First-principles data

La$_{23}$RuO$_{26}$(O$_2$)$_{11}$ in Pm by r²SCAN => ρ$_{calc}$ 6.09 g cm⁻³, formation energy with respect to competing phases 41 meV/atom, cohesive energy per atom 6.27 eV/atom
Mg$_{25}$Al$_2$O$_{28}$ in R-3m by r²SCAN => ρ$_{calc}$ 3.54 g cm⁻³, formation energy with respect to competing phases 51 meV/atom, cohesive energy per atom 5.31 eV/atom